DFT results

rhombohedral ordered In0.25Ga0.75P0.5As0.5 in R3m, shear strain of +2.25% between the [0001] and [1-100] directions | r²SCAN | lowest optical-branch frequency at the BZ center (negative for an imaginary mode) 43.81 cm⁻¹
cubic KSrRhH6 in F-43m, +1% (110) biaxial strain | PBEsol (remark: without LO-TO splitting) | highest optical phonon frequency at Γ 1879 cm⁻¹